When polar orthorhombic (Pca21) Hf0.5Zr0.5O2 with Zn on 9.38% of the cation sites and compensating vacancies on 4.69% of the O sites (stress-free, one quasi-random Zr15Hf14Zn3O61 cell) is calculated with DFT (LDA) (remark: not checked against measurements), the lattice constant a is 5.152 Å, the lattice constant b is 4.998 Å and the lattice constant c is 5.025 Å.